Simulation summary

- MgRh2 in Fd-3m: DFT (LDA) cell volume per atom 15 A^3/atom
- Hg5S2Se3 in R3m: DFT-r2SCAN formation energy per atom -0.2 eV/atom